[DFT-PBE] NbP(110) surface (space group I41md), 3.5 Å film (remark: doubtful: it includes the strain energy of another functional's geometry): surface energy per unit area = 2.07 J/m^2
[DFT-r2SCAN] CuAgNi4Sb2 (space group P4/mmm): DOS within ~0.4 eV of EF = 0.501 states/eV per atom
[DFT-r2SCAN] MoTi3Si8 (space group Imm2), neutral vacant silicon site (Va_{Si}) (next to 2 Mo, 4 Si and 2 Ti), 36-atom cell, from the pure elements (remark: doubtful: it includes the strain energy of another functional's geometry): ΔEf = 0.19 eV
[DFT-PBE] Cu, (111)-cut slab, about 10 Å thick: DOS within ~0.2 eV of EF = 0.324 states/eV per atom